Computed values

DFT (LDA) predicts that GaB2N3 [Imm2] has a theoretical energy gap of 2.86 eV.

PBE+rVV10L gives a slab cut parallel to the (001) plane of TiSi2 (about 7 Å thick, with Mo for the outermost Si) a theoretical energy gap of 0.00 eV.

DFT-r2SCAN predicts that Ru2PtNi [P4mm] has an electronic DOS in a window of about ±0.2 eV centered on the Fermi energy of 1.204 states/eV per atom and an average Fermi velocity of 3.850 10⁵ m/s.

Experiment gives ZrO2 (phase not stated) an electron affinity of 2.07 eV. DFT (LDA) predicts that the (100) surface of rutile-type ZrO2 (12.3 Å film) has a conduction band minimum below the vacuum level of 4.29 eV.